Calculated properties

Calculations on cubic spinel CdIn$_2$O$_4$ (biaxially strained by +2.4% in the (001) plane, cell otherwise fixed) with DFT (PBE) yield an elastic strain energy of 12.68 meV per atom and a ⟨σ$_∥$⟩ (tension positive) of 5.827 GPa.
With GFN1-xTB (tight binding), we obtain for wurtzite InAs ((11$\bar{2}$0) biaxial strain, ε = -1%) an elastic strain energy of 1.267 meV per atom and a ⟨σ$_∥$⟩ (tension positive) of -0.721 GPa.
With MACE-MPA-0 (machine-learned potential), we obtain for Hf$_3$ZrN$_4$ (C2/m, #12) ((010) biaxial strain, ε = -1%) an elastic strain energy of 3.487 meV per atom and a ⟨σ$_∥$⟩ (tension positive) of -4.830 GPa.
Calculations on In$_7$P$_4$As$_3$ (Cm, #8) ((001) biaxial strain, ε = +1.2%) with GFN1-xTB (tight binding) yield an elastic strain energy of 2.343 meV per atom and a ⟨σ$_∥$⟩ (tension positive) of 1.154 GPa.
Calculations on MnCoPdNi (Pmm2, #25) ((001) biaxial strain, ε = +3%) with MACE-MPA-0 (machine-learned potential) yield an elastic strain energy of 22.84 meV per atom and a ⟨σ$_∥$⟩ (tension positive) of 8.999 GPa.
Calculations on MgY$_2$Ge$_2$ (P4/mbm, #127) (biaxially strained by +3% in the (100) plane, cell otherwise fixed) with SevenNet-0 (machine-learned potential) yield an elastic strain energy of 18.11 meV per atom and a ⟨σ$_∥$⟩ (tension positive) of 3.982 GPa.
Calculations on Nb$_2$O$_5$ (Pbam, #55) (uniaxial [010] strain of +1%, laterally clamped) with r2SCAN meta-GGA yield an elastic strain energy of 0.497 meV per atom and a σ (uniaxial, tension positive) of 1.024 GPa.
Calculations on CdZnSeS (Pmm2, #25) ((001) biaxial strain, ε = -3%) with PBE+D4 yield an elastic strain energy of 8.381 meV per atom and a ⟨σ$_∥$⟩ (tension positive) of -1.919 GPa.
Calculations on IrPtGe$_2$ (Pmc2$_1$, #26) ((010) biaxial strain, ε = -2.4%) with MACE-MPA-0 (machine-learned potential) yield an elastic strain energy of 15.62 meV per atom and a ⟨σ$_∥$⟩ (tension positive) of -6.594 GPa.
Calculations on SiGe$_7$ (Pmm2, #25) ((001) biaxial strain, ε = +1%) with MACE-MPA-0 (machine-learned potential) yield an elastic strain energy of 2.341 meV per atom and a ⟨σ$_∥$⟩ (tension positive) of 1.594 GPa.
With PET-OMat-S (machine-learned potential), we obtain for ZrO2 (P42/nmc) (+3% uniaxial strain along [001], other dimensions held) an elastic strain energy of 7.385 meV per atom and a σ (uniaxial, tension positive) of 6.371 GPa.
With DFT (PBE), we obtain for ZnBi$_2$O$_6$ (Pmn2$_1$, #31) (uniaxially strained by -2.4% along [010]) an elastic strain energy of 2.071 meV per atom and a σ (uniaxial, tension positive) of -1.743 GPa.
Calculations on Cu$_2$S (Pn$\bar{3}$m, #224) ((001) biaxial strain, ε = +1.5%) with DFT (PBEsol) yield an elastic strain energy of 0.228 meV per atom and a ⟨σ$_∥$⟩ (tension positive) of 0.135 GPa.
Calculations on NiAg$_3$ (P4/mmm, #123) (uniaxially strained by -1% along [110]) with EAM (force field) yield an elastic strain energy of 0.298 meV per atom and a σ (uniaxial, tension positive) of -0.591 GPa.
With DFT (PBE), we obtain for Au$_4$In$_7$Bi (Amm2, #38) ((100) biaxial strain, ε = +0.8%) (remark: doubtful) an elastic strain energy of 0.721 meV per atom.
With MACE-MPA-0 (machine-learned potential), we obtain for C11b MoSi$_2$ ((110) biaxial strain, ε = +1.5%) an elastic strain energy of 10.44 meV per atom and a ⟨σ$_∥$⟩ (tension positive) of 7.973 GPa.
With EAM (force field), we obtain for Ti$_3$W$_4$ (Fmmm, #69) (uniaxially strained by +0.8% along [001]) an elastic strain energy of 0.863 meV per atom and a σ (uniaxial, tension positive) of 2.050 GPa.
With PET-MAD-S 1.6 (machine-learned potential), we obtain for WMoO6 (P4mm) (+1.5% biaxial strain in the (001) plane) an elastic strain energy of 7.189 meV per atom and a ⟨σ$_∥$⟩ (tension positive) of 5.465 GPa.
Calculations on ScInSe$_3$ (I$\bar{4}$m2, #119) ((001) biaxial strain, ε = -3%) with DFT (PBEsol) yield an elastic strain energy of 17.64 meV per atom and a ⟨σ$_∥$⟩ (tension positive) of -3.922 GPa.
With GFN1-xTB (tight binding), we obtain for Ga$_2$Al$_2$P$_3$As (Pm, #6) ((100) biaxial strain, ε = +3.6%) an elastic strain energy of 23.85 meV per atom and a ⟨σ$_∥$⟩ (tension positive) of 4.558 GPa.
Calculations on In3GaS6 (R3) (+0.75% uniaxial strain along [11-20]) with DFT (PBE) yield an elastic strain energy of 0.261 meV per atom and a σ (uniaxial, tension positive) of 0.543 GPa.
With PET-MAD-S 1.6 (machine-learned potential), we obtain for cubic BaTiO$_3$ (biaxially strained by -3% in the (111) plane, cell otherwise fixed) an elastic strain energy of 32.58 meV per atom and a ⟨σ$_∥$⟩ (tension positive) of -14.63 GPa.
Calculations on ZrTi$_3$N$_4$ (R$\bar{3}$m, #166) ((0001) biaxial strain, ε = +1.6%) with GFN1-xTB (tight binding) yield an elastic strain energy of 7.382 meV per atom and a ⟨σ$_∥$⟩ (tension positive) of 6.692 GPa.
Calculations on wurtzite InSb (+1.5% shear deformation between [1$\bar{1}$00] and [11$\bar{2}$0]) with PET-OMAD-S+D3(BJ) (machine-learned potential) yield an elastic strain energy of 0.321 meV per atom and a shear stress of 0.228 GPa.
With GFN1-xTB (tight binding), we obtain for SnSi$_3$Ge$_4$ (Cm, #8) ((001) biaxial strain, ε = +1.6%) an elastic strain energy of 5.125 meV per atom and a ⟨σ$_∥$⟩ (tension positive) of 2.094 GPa.
Calculations on hcp Co (P63/mmc) (-2% biaxial strain in the (0001) plane) with MACE-MPA-0 (machine-learned potential) yield an elastic strain energy of 12.73 meV per atom and a ⟨σ$_∥$⟩ (tension positive) of -10.01 GPa.
With DFT (PBEsol), we obtain for In$_2$CTe (R3m, #160) (biaxially strained by +2% in the (0001) plane, cell otherwise fixed) an elastic strain energy of 7.631 meV per atom and a ⟨σ$_∥$⟩ (tension positive) of 2.733 GPa.
With MACE-MPA-0 (machine-learned potential), we obtain for CrMnB$_8$ (C2/m, #12) (uniaxial [100] strain of +2.4%, laterally clamped) an elastic strain energy of 8.356 meV per atom and a σ (uniaxial, tension positive) of 14.61 GPa.
Calculations on PdNi$_6$AgIn$_4$ (Pmm2, #25) ((001) biaxial strain, ε = +0.75%) with PET-OMAD-S (machine-learned potential) yield an elastic strain energy of 1.047 meV per atom and a ⟨σ$_∥$⟩ (tension positive) of 1.371 GPa.
With PET-OMAD-S (machine-learned potential), we obtain for Si$_3$Ge$_2$Sn (Imm2, #44) ((001) biaxial strain, ε = -1.2%) an elastic strain energy of 2.332 meV per atom and a ⟨σ$_∥$⟩ (tension positive) of -1.360 GPa.
Calculations on Mg$_6$SnS$_4$Te$_3$ (Immm, #71) ((001) biaxial strain, ε = +0.5%) with PET-OMAD-S+D3(BJ) (machine-learned potential) yield an elastic strain energy of 0.369 meV per atom and a ⟨σ$_∥$⟩ (tension positive) of 0.598 GPa.
Calculations on Fe$_3$NiB$_4$ (Cm, #8) (uniaxially strained by +1% along [100]) with MACE-MPA-0 (machine-learned potential) yield an elastic strain energy of 0.536 meV per atom and a σ (uniaxial, tension positive) of 2.221 GPa.